Calculated properties

When Ag3CuIn8 (C222, orthorhombic) is calculated with PBEsol (remark: doubtful: it includes the strain energy of another functional's geometry), the formation energy is -0.04 eV atom⁻¹. We ran PBEsol on Sn2GeTe3 (P-3m1) and found that its formation energy is -0.21 eV atom⁻¹. When ordered Sc0.6In0.4N (I4/mmm, tetragonal) is calculated with revPBE (remark: doubtful: it includes the strain energy of another functional's geometry), the formation energy is -1.00 eV atom⁻¹. We ran LDA on ordered W0.25Mo0.75O2 (Pmm2, orthorhombic) (remark: doubtful: it includes the strain energy of another functional's geometry) and found that its formation energy is -2.29 eV atom⁻¹. When Ga7AlN6Sb2 (Pm, monoclinic) is calculated with MACE-MPA-0 (machine-learned potential), the formation energy is -0.19 eV atom⁻¹. We ran r2SCAN on silica (SiO2) (P6222, hexagonal) and found that its formation energy is -3.05 eV atom⁻¹. Experiment gives SiO2 (alpha quartz, P3121) a formation enthalpy of -910.94 kJ/mol, or -3.1471 eV/atom. When La-123 (Ba2LaCu3O7) (Pmmm, orthorhombic) is calculated with vdW-DF2, the formation energy is -2.24 eV atom⁻¹. We ran MACE-MPA-0 (machine-learned potential) on NbSn2 (Fddd, orthorhombic) and found that its formation energy is -0.15 eV atom⁻¹.